Simulation summary

GaAs (gallium(III) arsenide), As on the Ga site adjacent to an interstitial H atom, defect charge 0, electron spin 1/2, point symmetry close to C_3v; PBEsol on HSE06 geometries (remark: this charge is never the stable one); total spin population on the As atoms 0.81 electrons; total spin population on the Ga atoms 0.17 electrons; total spin population on the H atoms 0.01 electrons